Calculated properties

With r2SCAN on PBEsol geometries, we obtain for C atoms randomly occupying interstitial sites in hexagonal Ru in P63/mmc (defect-to-lattice-site ratio 12.0:100) an estimated relative weight of Ru states in the Fermi-level PDOS of 99 % and an estimated relative weight of C states in the Fermi-level PDOS of 1 %.